Simulation summary

Crystal & Space group & Method & Atomic volume [A^3/atom] \\
\hline
TiAs & P6$_3$/mmc & DFT (PBEsol) & 16.8 \\